Calculated properties

crystal, system, functional, remark, thermodynamically stable charge state with EF at the valence band maximum of amorphous La2O3 [e], "equilibrium defect charge in the n-type limit, EF = EC of amorphous La2O3 [e]"
O-vacancy defect near the interface of an amorphous La2O3 film on amorphous HfO2, "mixed Hf/La coordination (3 Hf, 1 La), 1.3 Å inside a-HfO2 from interface 1", HISS, one site in one model; shallow levels aren't counted; the defect moves or rebonds away from this site; a lower structure may be missing, 2, -2